DFT results

B2 ScRu [Pm-3m, cubic] was studied in PBEsol (remark: not checked against measurements), where its electron-phonon coupling constant λ equals 0.438, its transport EPC constant λtr equals 0.408 and its logarithmic mean phonon energy, ω_log equals 18.0 meV.